BaScAs [P4/nmm, tetragonal]
functional: r2SCAN
density of states N(E) averaged over approximately E_F ± 0.4 eV: 0.889 states/eV per atom

Ag3In5Sn [Cm], neutral In vacancy (site 2 of 5), 27-atom cell
functional: SCAN+rVV10
density of states N(E) averaged over approximately E_F ± 0.4 eV: 0.396 states/eV per atom

barium iron tantalate [P4/mmm, tetragonal]
functional: HSE12s
remark: not the ground state
density of states N(E) averaged over approximately E_F ± 0.4 eV: 0.000 states/eV per atom
largest atomic spin magnetic moment: 4.292 Bohr magnetons

Sr₂MgZn [Fm3̄m, cubic], Li-for-Mg substitution, 1 in every 8 substituted
functional: SOGGA
density of states N(E) averaged over approximately E_F ± 0.4 eV: 0.824 states/eV per atom

Au₄GaSnSb₂ [I4/mmm, tetragonal]
functional: r2SCAN
density of states N(E) averaged over approximately E_F ± 0.4 eV: 0.432 states/eV per atom

Pt₇Cu [Fm3̄m, cubic], Mg-for-Cu substitution, 1 in every 4 substituted
functional: r2SCAN
density of states N(E) averaged over approximately E_F ± 0.4 eV: 1.060 states/eV per atom

BaCo₂Ga₃ [Cmcm, orthorhombic], neutral missing Ga atom (7-fold site), periodic cell with 24 atoms
functional: PBEsol
density of states N(E) averaged over approximately E_F ± 0.4 eV: 0.846 states/eV per atom
spin polarisation near the Fermi level: -1.46 %
total magnetization of the cell: 0.365 Bohr magnetons
largest atomic spin magnetic moment: 0.634 Bohr magnetons

Hf5NbIn2 [C2/m], Zn substituting for In, 1 in 8
functional: r2SCAN
density of states N(E) averaged over approximately E_F ± 0.4 eV: 0.837 states/eV per atom